Computed values

Crystal	Space group	Case	Functional	Remark	Result
Sc-Co-Ru-Ni compound Sc6CoRu3Ni2	I4mm	-	SevenNet-l3i5 (machine-learned potential)	-	polycrystalline transverse sound velocity 2.313 km/s; Θ_D (elastic) 307.2 K
Ga5P3Se3	Pmm2	-	hybrid DFT (HSE06)	-	lattice parameter a 3.867 Å; lattice parameter b 11.60 Å; unit cell dimension c 5.528 Å; volumetric mass density 4.542 g/cm³; mean distance to the closest neighbouring atom 2.372 Å; average distance between Ga and its 4 nearest neighbours 2.394 Å
HfAuPtZn	F-43m	-	SOGGA11	-	near-Fermi-level density of states (DOS, window half-width ≈ 0.2 eV) 0.461 states/eV per atom; mean Fermi speed 7.314 10⁵ m/s; direction-averaged Drude plasma frequency 6.279 eV; bulk resistivity × MFP, directional mean 9.699 10⁻¹⁶ Ω m²
Cd4HgSTe4	R3m	-	PET-MAD-S 1.6+D3(BJ) (machine-learned potential)	-	bulk modulus 43 GPa
barium strontium antimonide (Ba2SrSb2)	P-3m1	-	PET-MAD-S 1.6 (machine-learned potential)	without LO-TO splitting	maximum zone-center phonon frequency (no LO-TO splitting) 125 cm⁻¹
InGa3BSb5	R3m	-	DFT (r2SCAN)	without LO-TO splitting	maximum zone-center phonon frequency (no LO-TO splitting) 529 cm⁻¹
barium calcium magnesium telluride (BaCa3MgTe5)	Cm	-	BEEF-vdW	doubtful	effective mass of electrons 0.42 m0
WIn2PO8	Cmmm	-	DFT (PBEsol)	-	bulk modulus 200 GPa
CdMgSTe	Pmm2	-0.75% biaxial strain in the (100) plane	revPBE0	-	calculated E_gap 2.62 eV
beryllium mercury sulfide (BeHgS2)	R3m	-	PET-MAD-S 1.6 (machine-learned potential)	-	G_VRH 29.95 GPa; Young's modulus E in the Hill approximation 78.31 GPa; Poisson's ratio (Hill) 0.307; v_L (polycrystal) 4.314 km/s; polycrystalline transverse sound velocity 2.275 km/s; Θ_D (elastic) 280.7 K
calcium iridium indium nitride (Ca2IrInN)	P4/mmm	-	DFT (LDA)	-	mean atomic volume 18.6 Å^3/atom
calcium zirconium selenide (Ca6ZrSe8)	Fm-3m	-2.4% biaxial strain in the (111) plane	DFT (r2SCAN)	-	mean atomic volume 26.4 Å^3/atom
Ba2Ag2AsSb	P-6m2	-	hybrid DFT (HSE06)	-	bulk modulus 44 GPa
Ni-Pt-Co compound Ni5PtCo2	I4/mmm	-	hybrid DFT (HSE06)	doubtful: the cell isn't fully relaxed	magnetic moment per atom 1.17 Bohr magnetons per atom
Cu3Ga3S3Te2Se	P31m	-	rVV10	-	E_form -0.26 eV/atom
BaMgPt2O6	Amm2	-	DFT (r2SCAN)	-	volumetric mass density 8.760 g/cm³; mean distance to the closest neighbouring atom 2.086 Å; lattice parameter a 7.623 Å; lattice parameter b 3.199 Å; unit cell dimension c 10.07 Å; average nearest-neighbor distance at the 8-coordinate Mg site 2.428 Å